Q: What does MACE-MPA-0 (machine-learned potential) give for Ba₂LiAgP₂ in C2/m?
A: The incompressibility is 47 GPa.

Q: What does PET-OMAD-S (machine-learned potential) give for Bi₂O₂Se in I4/mmm?
A: The incompressibility is 84 GPa.

Task: estimate the HSE result for MgZnCdS₃ in P1.
Answer: incompressibility 64 GPa

Q: What does PET-MAD-S 1.6 (machine-learned potential) give for Na₂Cu₂SeTe in P6̄m2?
A: The incompressibility is 41 GPa.